Calculated properties

| compound | system | method | remark | log10 of the Eyring rate per bond in s⁻¹ (80 °C, 1 mol/L of preassociated etchant) |
|---|---|---|---|---|
| Si–Ge bond cleavage in Si(GeH₃)(OH)₂-GeH₃ (SiGe cluster model) by HF with HCl in aqueous solution | 3 further explicit waters, etchant at 1 mol/L, its parts already together, associative path | r2SCAN-D4/SMD//B3LYP-D4 | this method missed its lab check; the change with temperature is unreliable; ωB97M-V's barriers for Ge and SiGe are far above those from measured etch rates | 0.6 |